In the lab, Fe0.6Ni0.4 (alloy, Fm-3m) shows an ordered moment of 2.44 μB (polycrystal, for Fe, 298 K, disordered, neutron scattering). Calculations on Fe3Ni2 (C2/m) with DFT-PBEsol yield an electronic DOS in a window of about ±0.2 eV centered on the Fermi energy of 1.036 states/eV per atom, a spin polarisation near the Fermi level of -65.65 % and a highest spin magnetic moment among all atomic sites of 2.641 Bohr magnetons.